Computed values

| Compound | System | Theory | Remark | Result |
|---|---|---|---|---|
| the reaction HBr* → Br* + H* on Mo(110) precovered with 3.6 Br per nm² | 1.12 nm² cell | harmonic transition-state theory on r2SCAN+rVV10//rev-vdW-DF2 | the same calculation in rev-vdW-DF2 missed its lab check on clean surfaces' barriers; the saddle is mainly another motion than the bond's breaking | log10 of the forward rate constant in s⁻¹ (200 °C) 12.7; log10 of the forward rate constant in s⁻¹ (300 °C) 12.8; log10 of the forward rate constant in s⁻¹ (400 °C) 12.8; log10 of the backward rate constant in s⁻¹ (300 °C, per site at unit coverages) -8.7 |
| NCCN* → CCN* + N* on Ru(10$\bar{1}$5) | - | harmonic transition-state theory on rev-vdW-DF2 | this method missed its lab check on barriers | log10 of the forward rate constant in s⁻¹ (200 °C) 4.0; log10 of the forward rate constant in s⁻¹ (300 °C) 5.7; log10 of the forward rate constant in s⁻¹ (400 °C) 6.9; log10 of the backward rate constant in s⁻¹ (300 °C, per site at unit coverages) -5.1 |
| elementary step Ir(CH$_2$CHCHCH$_2$)* + * → Ir* + CH$_2$CHCHCH$_2$* on Ir(211) | - | harmonic transition-state theory on rev-vdW-DF2 | this method missed its lab check on barriers; the barrier may be too low, as DFT didn't follow the whole path; the saddle is mainly another motion than the bond's breaking | log10 of the forward rate constant in s⁻¹ (200 °C) 2.8; log10 of the forward rate constant in s⁻¹ (300 °C) 4.5; log10 of the forward rate constant in s⁻¹ (400 °C) 5.7; log10 of the backward rate constant in s⁻¹ (300 °C, per site at unit coverages) 4.1 |
| cyclo[CH$_2$CH$_2$CHCHCH$_2$CHCHCH](ads) + O(ads) → cyclo[CH$_2$CHCHCHCH$_2$CHCHCH](ads) + OH(ads) on Rh(111) | - | harmonic transition-state theory on optB88-vdW//rev-vdW-DF2 | the same calculation in rev-vdW-DF2 missed its lab check on barriers; a lower path, on which other bonds change too, may exist | log10 of the forward rate constant in s⁻¹ (200 °C, per site at unit coverages) 0.7; log10 of the forward rate constant in s⁻¹ (300 °C, per site at unit coverages) 2.9; log10 of the forward rate constant in s⁻¹ (400 °C, per site at unit coverages) 4.4; log10 of the backward rate constant in s⁻¹ (300 °C, per site at unit coverages) 1.6 |